DFT results

compound  symmetry  system  method  remark  result
amorphous Al2O3 surface at a coverage of 7.2 OH per nm²  -  O atom (in H2O; bonded to 2 H, and to Al of the surface; donating 2 H bonds to O) of reacted OH (turned into H2O (with H from the slab, on Al)), surface coverage 0.90 nm⁻²  r²SCAN on r²SCAN+rVV10 geometries  one small patch, and a learned potential made the glass; the surface is metastable, as it has a lower form; other products may be lower  Bader charge of O (ground state) -1.39 e; Bader charge of O (with the core hole, counting its charge) -0.87 e; adsorbate's gain of Bader electrons with the core hole (which overstates the charge transfer) 0.20
ordered Hf0.5Zr0.5O2  Pc, no. 7  nearest-neighbor N_O–Ti_Hf pair, polar orthorhombic phase, Hf and Zr in alternate (001) planes, charge +1, on the O site with 2 Hf at 2.04 to 2.14 Å and 1 Zr at 2.17 Å, atom: O with 1 N at 1.51 Å, 1 Ti at 1.92 Å and 1 Zr at 2.24 Å, 1.5 Å from the defect  DFT-r2SCAN  -  Bader charge of O (ground state) -0.88 e; change in the Bader charge of O (from the perfect crystal) 0.44 e
α-cristobalite SiO2(101) slab with single (Q3) silanols at a coverage of 4.9 nm⁻²  -  surface O atom (bonded to Si, and to Si of the adsorbate; 0.3 Å below the adsorbate-free surface's top heavy atom) beside the adsorbed product of the step O-SiH3* + H2O2 → O-SiH2(OOH)* + H2 (earlier: SiH3(NiPr2) binds at O-H and loses NiPr2 as HNiPr2), surface coverage 0.61 nm⁻²  r²SCAN on r²SCAN+rVV10 geometries  the product may have lower forms  Bader charge of O (ground state) -1.64 e; Bader charge of O (with the core hole, counting its charge) -0.91 e
(0001)-oriented hexagonal La2O3 with a hydroxylated surface carrying 10.0 OH sites per nm²  -  surface O atom (bonded to 2 La, and to Ta of the adsorbate; level with the adsorbate-free surface's top heavy atom) beside the adsorbed product of the step O-Ta(NMe2)4* + H2O → O-Ta(NMe2)3(OH)* + HNMe2 (earlier: Ta(NMe2)5 binds at O-H and loses NMe2 as HNMe2), surface coverage 0.83 nm⁻²  r²SCAN on r²SCAN+rVV10 geometries  one of several forms of this termination; the surface is metastable, as it has a lower form; the product may have lower forms  Bader charge of O (ground state) -1.24 e
clean wz-ZnO(10-10) surface  -  surface O atom (bonded to H and 3 Zn; level with the adsorbate-free surface's top heavy atom) beside reacted H2S (split into SH (on Zn) and H (on O)), surface coverage 0.75 nm⁻²  r²SCAN on r²SCAN+rVV10 geometries  other products may be lower  Bader charge of O (ground state) -1.28 e; Bader charge of O (with the core hole, counting its charge) -0.84 e
m-HfO2  -  nearest-neighbor C_O–Ta_Hf pair, defect charge +3, O site with CN = 3, host d(O–Hf) = 2.04–2.14 Å  DFT-r2SCAN  -  Bader charge of O (one atom 1.5 Å from the defect's centre) -1.16 e; Bader charge of O (one atom 1.7 Å from the defect's centre) -1.19 e; Bader charge of O (one atom 2.3 Å from the defect's centre) -1.33 e; Bader charge of O (one atom 2.4 Å from the defect's centre) -1.31 e; Bader charge of O (one atom 2.6 Å from the defect's centre) -1.30 e; Bader charge of O (one atom 2.8 Å from the defect's centre) -1.32 e
monoclinic ZrO2  P21/c  N on O's site next to Nb on Zr's site, charge 0, on the O site with 4 Zr at 2.15 to 2.27 Å  DFT-r2SCAN  -  Bader charge of O (one atom 2.2 Å from the defect's centre, the lower in value of 2 sorts there) -1.33 e; Bader charge of O (one atom 2.2 Å from the defect's centre, the higher in value of 2 sorts there) -1.25 e; Bader charge of O (one atom 2.3 Å from the defect's centre) -1.33 e; Bader charge of O (one atom 2.6 Å from the defect's centre) -1.25 e; Bader charge of Zr (one atom 2.7 Å from the defect's centre) 2.62 e; Bader charge of O (one atom 2.7 Å from the defect's centre) -1.32 e
bixbyite In2O3  Ia-3  Mo on In's site next to a vacancy of In, charge 0, on the In site with 6 O at 2.18 Å and the In site with 6 O at 2.13 to 2.23 Å, atom: O with 1 Mo at 1.78 Å and 1 In at 2.29 Å, 1.8 Å from the defect  DFT-r2SCAN  -  Bader charge of O (ground state) -1.01 e; change in the Bader charge of O (from the perfect crystal) 0.28 e
amorphous InGaZnO4 surface at a coverage of 6.9 OH per nm²  -  surface O atom (bonded to H and Ga, and to Ti of the adsorbate; 1.2 Å below the adsorbate-free surface's top heavy atom) beside the adsorbed product of the step O-TiCl3* + H2O → O-TiCl2(OH)* + HCl (earlier: TiCl4 binds at O-H and loses Cl as HCl), surface coverage 0.86 nm⁻²  r²SCAN on r²SCAN+rVV10 geometries  one small patch, and a learned potential made the glass; the surface is metastable, as it has a lower form; the product may have lower forms  Bader charge of O (ground state) -1.26 e; Bader charge of O (with the core hole, counting its charge) -0.99 e
clean Al(111) surface  -  O atom (in C6O5W; bonded to C; one of 5 alike) of reacted W(CO)6 (split into C6O5W (on Al) and O (on Al)), surface coverage 0.91 nm⁻²  r²SCAN on r²SCAN+rVV10 geometries  other products may be lower  Bader charge of O (ground state) -1.16 e; Bader charge of O (with the core hole, counting its charge) -0.74 e; adsorbate's gain of Bader electrons with the core hole (which overstates the charge transfer) 0.67; range of the initial-state O 1s shifts over the like atoms (highest less lowest) 0.79 eV
anatase TiO2(001) hydroxylated to 4.7 terminal OH groups/nm²  -  surface O atom (bonded to H and Ti, and to Ti of the adsorbate; donating an H bond to O; 0.3 Å below the adsorbate-free surface's top heavy atom) beside the adsorbed product of the step O-TiF3* + H2O → O-TiF2(OH)* + HF (earlier: TiF4 binds at O-H and loses F as HF), surface coverage 0.78 nm⁻²  r²SCAN on r²SCAN+rVV10 geometries  the real surface's full reconstruction is left out; the product may have lower forms  Bader charge of O (ground state) -1.28 e; Bader charge of O (with the core hole, counting its charge) -0.82 e
clean Cu(100) surface  -  O atom (bonded to C, and to Cu of the surface; accepting an H bond from O) of intact adsorbed hexafluoroacetylacetone (enol), surface coverage 0.99 nm⁻²  r²SCAN on r²SCAN+rVV10 geometries  -  Bader charge of O (ground state) -1.18 e; Bader charge of O (with the core hole, counting its charge) -0.74 e; adsorbate's gain of Bader electrons with the core hole (which overstates the charge transfer) 0.64
cubic Y2O3  Ia-3, no. 206  nearest-neighbor Ge_Y–H_i pair, charge 0, on the Y site with 6 O at 2.28 Å, atom: O with 3 Y at 2.14 to 2.25 Å, 2.7 Å from the defect  DFT-r2SCAN  -  Bader charge of O (ground state) -1.43 e; change in the Bader charge of O (from the perfect crystal) 0.04 e
β-Ga2O3  C2/m  Hf on Ga's site next to interstitial O, charge -1, on the Ga site with 6 O at 1.94 to 2.07 Å, atom: O with 2 Ga at 1.91 to 1.92 Å, 1 Hf at 2.04 Å and 4 O at 2.28 to 2.47 Å, part of the defect  DFT-r2SCAN  -  Bader charge of O (ground state) -1.27 e
amorphous Ta2O5 surface at a coverage of 4.7 OH per nm²  -  surface O atom (bonded to 2 Ta, and to Hf of the adsorbate; 2.9 Å below the adsorbate-free surface's top heavy atom) beside intact adsorbed HfCl4, surface coverage 0.79 nm⁻²  r²SCAN on r²SCAN+rVV10 geometries  one small patch, and a learned potential made the glass; the surface is metastable, as it has a lower form  Bader charge of O (ground state) -1.25 e; Bader charge of O (with the core hole, counting its charge) -0.78 e